First-principles data

amorphous In-Ga oxide (In:Ga = 1:5), O atom (neighbours Ga at 1.85 Å (which has 5 O), Ga at 1.88 Å (4 O), Ga at 2.10 Å (5 O)), defect-free, quenched sample 6, 1 eV broadening, energy scale calibrated to ZnO's measured peak / LAK with a full core hole on r2SCAN geometries (remark: not checked against measurements; a learned potential made the glass) / X-ray absorption cross-section σ at O K-edge peak 1 of 3: 1.15 Mb / O K-edge absorption cross section at the 2nd of 3 peaks: 0.86 Mb / σ_peak (O K-edge XAS, peak 3 of 3): 0.45 Mb